Crystal	Theory	Remark	W_sep [J/m²]
tetragonal Hf2Si(101)/GaSe(0001) (P63/mmc) interface	r2SCAN+rVV10	this method failed a lab check: work of separation	0.76